{"formula": "cassiterite (SnO₂)", "case": "Cu_Sn defect, charge 0, spin 3/2, about C2v symmetry, nucleus: Sn with 6 O at 2.05 to 2.08 Å, 3.69 Å from the atom with the most spin, mean of 4 alike", "xc": "PBEsol on HSE06 geometries", "remark": "the ground state is unsure; the isotropic part lacks core polarization", "isotropic component of the tin-119 hyperfine tensor [MHz]": 6.46, "anisotropic ¹¹⁹Sn hyperfine coupling constant b (A∥ = a + 2b) [MHz]": -1.82}